Calculated properties

When a 5-layer stack of WSe2 in AbA CaC BcB CaC AbA stacking (sites lettered from the bottom, anions in capitals) is calculated with rev-vdW-DF2 (remark: not checked against measurements), the valence band maximum with respect to the top-surface vacuum level is -5.150 eV and the E_CBM − E_vac (top side) is -4.090 eV.

When a 5-layer stack of MoS2 in AbA BaB CbC BaB AbA stacking (stacking sequence read from the bottom up, capital letters denote anions) is calculated with rev-vdW-DF2 (remark: not checked against measurements), the valence band maximum with respect to the top-surface vacuum level is -5.554 eV and the E_CBM − E_vac (top side) is -4.608 eV.

We ran rev-vdW-DF2 on a 5-layer stack of WS2 in AbA BcB AbA BaB CbC stacking (stacking sequence read from the bottom up, capital letters denote anions) (remark: not checked against measurements) and found that its valence band maximum with respect to the top-surface vacuum level is -5.282 eV and its E_CBM − E_vac (top side) is -4.219 eV.

We ran LDA on monolayer α-In2Se3 (tetrahedral side up) atop monolayer α-In2Se3 (tetrahedral side down) in the AbBcA BaCcB arrangement (under -4% biaxial strain, stacking listed bottom to top, anions in uppercase) (remark: not checked against measurements; a layer's own planes slip at some shifts, so it may keep its form only by symmetry) and found that its valence band maximum with respect to the top-surface vacuum level is -4.784 eV and its E_CBM − E_vac (top side) is -4.300 eV.

When a 4-layer stack of InSe in AbbA BccB CaaC AccA stacking (stacking sequence read from the bottom up, capital letters denote anions) is calculated with rev-vdW-DF2 (remark: not checked against measurements), the valence band maximum with respect to the top-surface vacuum level is -5.643 eV and the E_CBM − E_vac (top side) is -5.041 eV.

When Bernal-stacked bilayer BN in the parallel Ab Bc configuration (under +4% biaxial strain, stacking listed bottom to top, anions in uppercase) is calculated with r2SCAN+rVV10 (remark: not checked against measurements), the VBM at K relative to the vacuum level above is -6.096 eV, the layer 1 contribution to the VBM (layers counted from the bottom) is 100 %, the layer 2 contribution to the VBM (layers counted from the bottom) is 0.00 %, the conduction band edge at M with respect to the vacuum level above the slab is -1.243 eV, the layer-resolved CBM weight (layer 1, numbered bottom to top) is 35 % and the layer-resolved CBM weight (layer 2, numbered bottom to top) is 65 %.